Computed values

La4Ge3S12 in R3c was studied in r2SCAN meta-GGA, where its position of the strongest Raman peak equals 367 cm⁻¹, its percent area of the most intense Raman band equals 13, its absolute Raman scattering efficiency of the strongest line equals 630 ×10⁻⁹ per cm per sr, its Raman scattering efficiency dS/dΩ summed over all modes equals 4800 ×10⁻⁹ per cm per sr and its average high-frequency dielectric constant ε_∞ equals 6.42.

Within r²SCAN with spin–orbit coupling, trigonal SbS in P3̄m1, no. 164 (remark: The undoped crystal's own electrons and holes change the coefficient by 10 μV/K or more up to 10²⁰ per cm³ at 300 K, up to 10²⁰ at 600 K and up to 10²⁰ at 900 K, and the second set's often at heavier doping and lower temperature too. Those values, of which some even have their sign reversed, hang on the gap, and on giving electrons and holes the same relaxation time. r2SCAN usually makes a gap too narrow. HSE06 gives these bands a gap of 0.05 eV) is found to have an intrinsic σ/τ at 300 K of 5.8 ×10¹⁸ per Ω m s, an intrinsic σ/τ at 600 K of 8.8 ×10¹⁸ per Ω m s and an intrinsic σ/τ at 900 K of 11 ×10¹⁸ per Ω m s.

Within r²SCAN with spin–orbit coupling, electrons in the conduction band of cubic YRhTe in F4̄3m, no. 216 (remark: The undoped crystal's own electrons and holes change the coefficient by 10 μV/K or more up to 10¹⁸ per cm³ at 600 K and up to 10¹⁹ at 900 K, and the second set's often at heavier doping and lower temperature too. Those values hang on the gap, and on giving electrons and holes the same relaxation time. r2SCAN usually makes a gap too narrow. HSE06 gives these bands a gap of 0.79 eV) is found to have a (S²σ/τ)_max at T = 300 K of 18 ×10¹⁰ W/(m K² s), a (S²σ/τ)_max at T = 600 K of 49 ×10¹⁰ W/(m K² s) and a (S²σ/τ)_max at T = 900 K of 86 ×10¹⁰ W/(m K² s).

trigonal ScAgPo₂ in P3̄m1, no. 164 was studied in r²SCAN+rVV10, where its frequency of the highest phonon mode equals 224 cm⁻¹, its ω_LO,max at Γ equals 224 cm⁻¹, its average phonon frequency equals 92 cm⁻¹, its Debye temperature Θ_D based on the mean phonon frequency ⟨ω⟩ equals 177 K, its largest phonon band gap equals 27 cm⁻¹ and its vibrational zero-point energy equals 17.2 meV atom⁻¹.

monoclinic MgTi₂O₂(PO₄)₂ in P2₁/c, no. 14 (T/K = 600) was studied in r2SCAN meta-GGA, where its phonon frequency below which 50% of the heat is carried for a grain size of 100 nm equals 90 cm⁻¹ and its phonon frequency below which 90% of the heat is carried for a grain size of 100 nm equals 445 cm⁻¹.

Within HSE06 hybrid DFT, tetragonal AgIn₂PSe₂ in I4̄m2, no. 119 is found to have a high-frequency dielectric constant of 7.79, a RI of 2.79, a n_max − n_min of 0.017, a sub-gap reflectivity R of 0.223 and an electronic part of the polarisability (α_el) of 26.7 Å³ per formula unit.

Within HSE06 with spin–orbit coupling, electrons in the conduction band of orthorhombic K₂SbF₅ (potassium pentafluoroantimonate(III)) in Cmcm, no. 63 is found to have a S (300 K, doping 1e+18 cm⁻³) of -565 uV/K, a S (300 K, doping 1e+19 cm⁻³) of -368 uV/K, a S (300 K, doping 1e+20 cm⁻³) of -181 uV/K and a S (300 K, doping 1e+21 cm⁻³) of -66 uV/K.

Within r2SCAN meta-GGA, hexagonal Tb₂OSeF₂ in P6₃/m, no. 176 (T/K = 300) is found to have a median speed of heat-carrying phonons along the lowest-κ direction of 1.9 km s⁻¹ and a median τ_ph (heat carriers, lowest-κ direction) of 26 ps.